HSE06 on r2SCAN geometries gives an O atom (bonded to 3 In and 1 Zn at 2.09 to 2.19 Å) in a-InGaZnO4 (cooling rate 270 K/ps) (defect-free, quenched sample 7) (remark: such values missed their lab check; a learned potential made the glass) a quadrupole coupling C_Q of ¹⁷O of 1.16 MHz.